DFT results

| formula | case | theory | shortest bond from adsorbate B to surface Rh [Å] | shortest bond from adsorbate H to surface Rh [Å] | longest B-H bond length within the adsorbate [Å] |
|---|---|---|---|---|---|
| BH2 adsorbed on Rh(111) precovered with 1.3 hfac per nm² | 1.57 nm² cell, hfac: hexafluoroacetylacetonate | rev-vdW-DF2 | 2.10 | 1.65 | 1.46 |